Computed values

As2BCs3(110) surface [C2/c, #15], 6.7 Å film by HSE06 => computed minimum direct energy gap 1.557 eV
Na2PtS2 [Immm] by HSE06 => computed minimum direct energy gap 2.662 eV, directionally averaged hole effective mass (harmonic mean) 1.046 m_e
Se3TeZr2 [C2/m, #12], ultrathin sheet, 1 layer by HSE06+D3 => computed minimum direct energy gap 0.711 eV
MgO3Ti [P-1, #2] by HISS => computed minimum direct energy gap 6.235 eV; vs experiment: MgO3Ti (geikielite, R-3): band gap 3.7 eV
Al3LaO6(001) surface [C2/c, #15], 8.2 Å film by HSE06 => computed minimum direct energy gap 4.771 eV
Cs3H2F [Immm] by HSE06 => computed minimum direct energy gap 3.827 eV
BeP2Sr2 [Cmc21, #36] by HSEsol+SOC (remark: doubtful) => computed minimum direct energy gap 1.232 eV
AsGa2In2P3(11-20) surface [P3m1, #156], 4.0 Å film by r²SCAN+D3(BJ) => computed minimum direct energy gap 2.243 eV